Computed values

compound  space group  functional  remark  energy of mixing from PdAu4In and PdAu4Sn in the C2/m structure [meV/atom]
Pd2Au8InSn  P-1  SCAN+rVV10  doubtful: it includes the strain energy of another functional's geometry  -1.896